Computed values

HNMe2 adsorbed on bare bixbyite In2O3(111), coverage 0.56 per nm², intact by r2SCAN+rVV10 → shortest bond length between an N atom of the adsorbate and an In atom of the surface 2.33 Å, largest Δr(C–N) upon adsorption 0.018 Å, largest Δr(C–H) upon adsorption -0.011 Å